Calculated properties

formula & symmetry & method & B0 [GPa] & observed \\
\hline
HfTa2Nb5 & R-3m & r²SCAN & 170 & - \\
WNiB & P-62m & r²SCAN & 333 & - \\
Ca2TiNbO6 & P2_1/c & r²SCAN & 182 & - \\
NaY2InS4 & R-3m & r²SCAN & 48 & - \\
CaTiTa3V2Co2Ru4Sb7 & R3m & r²SCAN & 132 & - \\
Zn12GaAl3Sb8Te10 & P1 & r2SCAN+rVV10 & 51 & - \\
MnFe2Rh3 & P-3m1 & r²SCAN & 203 & - \\
TaNbVIr3Ge3 & Imm2 & r²SCAN & 207 & - \\
NiScO3 & P2_1/c & r2SCAN+U & 205 & - \\
Y5Ge13 & Cmme & r²SCAN & 76 & - \\
Po2Te & C2 & r²SCAN & 25 & - \\
Sr2CuTeO6 & I4/m & r2SCAN+U & 134 & - \\
Ti3WIr4 & I4/mmm & r²SCAN & 272 & - \\
Mn3HF5 & Cmmm & r2SCAN+U & 86 & - \\
Ag6PbSnGe6Si2P12 & Cm & r²SCAN & 73 & - \\
CoCuAl3 & P3m1 & r²SCAN & 135 & - \\
YTiO3 & P-1 & r2SCAN+U & 164 & YTiO3 (GdFeO3-type perovskite, Pnma): bulk modulus = 163 GPa (isothermal, from high-pressure compression) \\
Na2NiSnO4 & C2/m & r2SCAN+U & 116 & - \\
V2O3F & Pmma & r2SCAN+U & 174 & - \\
HfZrAl5Si & Pmma & r²SCAN & 111 & - \\
Ge2Te3 & P-31m & r2SCAN+rVV10 & 17 & - \\
BeIrSbTe2 & Pca2_1 & r2SCAN+rVV10 & 100 & - \\
NaGaTe2 & Cmc2_1 & r²SCAN & 24 & - \\
ScPd2Au & P4/mmm & r2SCAN+rVV10 & 168 & - \\
ordered InAs0.125P0.875 & F-43m & r2SCAN+rVV10 & 69 & - \\
Ge5S6 & F-43m & r²SCAN & 32 & - \\
MgHg2 & I4/mmm & r²SCAN & 51 & - \\
RbTaN2 & Pna2_1 & r²SCAN & 54 & - \\
Hg3As4O8 & P2_1/c & r2SCAN+rVV10 & 26 & - \\
ordered Mg0.75Cd0.25Se & P-43m & r2SCAN+rVV10 & 51 & - \\
L21 MgNi2Sb & - & r²SCAN & 128 & - \\
CsGeCl3 & Cmc2_1 & r2SCAN+rVV10 & 15 & - \\